First-principles data

Q: What does HISS give for the (010) surface of RbH2OF (space group Pnma) (thickness t = 4.1 Å) (remark: doubtful: the cells may differ in a second way, such as a distortion that only some of them made, so their differences needn't come from the stated change)?
A: The calculated VBM–CBM gap is 7.5 eV.

Q: What does DFT (PBEsol) give for Mg2La8In (space group C2/m)?
A: The calculated VBM–CBM gap is 0.0 eV.

Q: What does DFT (r2SCAN) give for the (110) surface of MgTaIrZn (space group F-43m) (thickness t = 13.3 Å)?
A: The surface energy per unit area is 1.9 J/m2.

Q: What does r2SCAN+SOC give for the (010) surface of ZrMoSi (space group Pnma) (5.2 Å film)?
A: The DOS within ~0.2 eV of EF is 0.890 states/eV per atom.

Q: What does DFT (r2SCAN) give for the (100) surface of CaPd2In7 (space group I4/mmm) (thickness t = 9.2 Å)?
A: The mean nearest-neighbor separation is 2.839 Å, the film thickness measured between the outermost atomic centers is 7.654 Å and the smallest interatomic separation is 2.625 Å.

Q: What does rVV10 give for an ultrathin sheet of W2S3Te (space group P2/m) (1-layer) (remark: doubtful)?
A: The ionization energy is 5.0 eV.

Q: What does DFT (PBEsol) give for Rb2CdFCl3 (space group Immm)?
A: The average electron effective mass is 0.46 m₀.

Task: estimate the hybrid DFT (HSE06) result for Bi substituting for Pt in PtSbTe (space group P213) (1 in 8).
Answer: DOS within ~0.4 eV of EF 0.365 states/eV per atom

Task: estimate the HISS result for the (110) surface of TaNbMoMn (space group P4mm) (thickness t = 6.6 Å) (remark: doubtful: it includes the strain energy of another functional's geometry).
Answer: surface energy per unit area 1.7 J/m2

Q: What does r2SCAN+rVV10 give for the (001) surface of Ta6Cr5Mn (space group Immm) (6.5 Å film)?
A: The surface energy per unit area is 3.1 J/m2.

Task: estimate the hybrid DFT (HSE06) result for the (100) surface of Sr2Pt4Si3 (space group I-4m2) (thickness t = 6.2 Å) (remark: doubtful: it includes the strain energy of another functional's geometry).
Answer: surface energy per unit area 1.1 J/m2

Q: What does DFT (r2SCAN) give for the (110) surface of Ge3Te4 (space group C2/m) (thickness t = 11.4 Å)?
A: The DOS within ~0.2 eV of EF is 0.342 states/eV per atom.